Computed values

[r2SCAN] monoclinic HfO2 (space group P21/c), boron at an interstitial site, total spin moment of 0 μB in the -1 charge state and 1 μB in the -2 charge state (remark: one charge is never the lowest (negative U); the host also self-traps holes; from an extrapolated curve; such barriers missed their lab check, and real ones can be far lower): Marcus capture barrier (hole capture at charge -2) = 1.45 eV
[r2SCAN] GaN, osmium substituting for gallium, total spin moment of 2 μB in the +3 charge state and 1 μB in the +2 charge state (remark: such barriers missed their lab check, and real ones can be far lower): Marcus capture barrier (electron capture at charge +3) = 1.76 eV, classical capture barrier from the configuration-coordinate curves (hole capture at charge +2) = 0.09 eV, Marcus capture barrier (hole capture at charge +2) = 0.09 eV
[HSE06] alpha-Al2O3 (space group R-3c), interstitial Rh, net spin 1 μB at charge +2 and 2 μB at charge +1 (remark: the carrier changes its orbital on the way; such barriers missed their lab check, and real ones can be far lower): Marcus capture barrier (electron capture at charge +2) = 1.00 eV, Marcus capture barrier (hole capture at charge +1) = 0.83 eV
[HSE06] Ge, platinum on a lattice site, total spin moment of 0 μB in the 0 charge state and 1 μB in the -1 charge state (remark: the spin is unsure; other motions may carry the capture; the carrier changes its orbital on the way; such barriers missed their lab check, and real ones can be far lower): Marcus capture barrier (hole capture at charge -1) = 0.24 eV
[HISS] Si, hydrogen at an interstitial site, total spin moment of 0 μB in the +1 charge state and 1 μB in the 0 charge state (remark: one charge is never the lowest (negative U); such barriers missed their lab check, and real ones can be far lower): Marcus capture barrier (electron capture at charge +1) = 0.11 eV
[HISS] HfZrO4 (space group Pc), manganese substituting for hafnium, total spin moment of 2 μB in the +1 charge state and 3 μB in the 0 charge state (remark: the spin is unsure; may be a broken-symmetry spin state; the host also self-traps holes; such barriers missed their lab check, and real ones can be far lower): Marcus capture barrier (hole capture at charge 0) = 0.00 eV
[DD-r²SCAN] 4H-SiC (space group P63mc), Mn on Si's site, on the quasi-cubic site of Si, net spin 3 μB at charge 0 and 4 μB at charge -1 (remark: such barriers missed their lab check, and real ones can be far lower): Marcus capture barrier (electron capture at charge 0) = 1.54 eV, Marcus capture barrier (hole capture at charge -1) = 1.21 eV
[DD-r²SCAN] m-ZrO2, ruthenium substituting for zirconium, total spin moment of 3 μB in the +1 charge state and 2 μB in the 0 charge state (remark: such barriers missed their lab check, and real ones can be far lower): Marcus capture barrier (electron capture at charge +1) = 2.44 eV
[HSE06] low quartz (SiO2), phosphorus substituting for oxygen, net magnetization 1 μB (q = +2), 2 μB (q = +1), metastable geometry for q = +2 (remark: it has rearranged away from the named sites; the spin is unsure; a lower electronic state was found; one vibration describes it poorly; such barriers missed their lab check, and real ones can be far lower): Marcus capture barrier (electron capture at charge +2) = 1.29 eV, classical capture barrier from the configuration-coordinate curves (hole capture at charge +1) = 0.15 eV, Marcus capture barrier (hole capture at charge +1) = 0.09 eV
[DD-r²SCAN] bixbyite In2O3 (space group Ia-3), copper substituting for indium, 6-fold O-coordinated In site, mean distance 2.18 Å, total magnetic moment 2 μB for q = 0 and 1 μB for q = -1, metastable configuration for q = -1 (remark: such barriers missed their lab check, and real ones can be far lower): Marcus capture barrier (electron capture at charge 0) = 0.03 eV
[DD-r²SCAN] β-Si3N4, titanium at an interstitial site, total spin moment of 3 μB in the +1 charge state and 2 μB in the 0 charge state (remark: one charge is never the lowest (negative U); the carrier changes its orbital on the way; such barriers missed their lab check, and real ones can be far lower): Marcus capture barrier (electron capture at charge +1) = 0.03 eV
[DD-r²SCAN] β-Ga2O3 (space group C2/m), N on O's site, on the O site with 3 Ga neighbours at a mean 1.87 Å, net spin 1 μB at charge +2 and 0 μB at charge +1, in a metastable form at charge +2 (remark: from an extrapolated curve; such barriers missed their lab check, and real ones can be far lower): Marcus capture barrier (electron capture at charge +2) = 2.09 eV
[HSE06] zinc-blende SiGe (space group F-43m), interstitial Mn, an ordered alloy, net spin 5 μB at charge +2 and 4 μB at charge +1 (remark: the carrier changes its orbital on the way; such barriers missed their lab check, and real ones can be far lower): Marcus capture barrier (electron capture at charge +2) = 1.10 eV, classical capture barrier from the configuration-coordinate curves (hole capture at charge +1) = 0.19 eV, Marcus capture barrier (hole capture at charge +1) = 0.21 eV
[r2SCAN] InGaZnO4 (space group P2/m), hafnium substituting for indium complexed with an oxygen vacancy, In and O sites in an ordered cation arrangement, the In site with 6 O neighbours (mean distance 2.19 Å), the O site with 3 In + 1 Zn (mean distance 2.12 Å), net moment of 1 μB in charge state +2 and 0 μB in charge state +1, taking the metastable configuration of charge state +2 (remark: one charge is never the lowest (negative U); the pair isn't bound at some charges; one vibration describes it poorly; from an extrapolated curve; such barriers missed their lab check, and real ones can be far lower): Marcus capture barrier (electron capture at charge +2) = 0.05 eV, classical capture barrier from the configuration-coordinate curves (hole capture at charge +1) = 0.00 eV, Marcus capture barrier (hole capture at charge +1) = 0.01 eV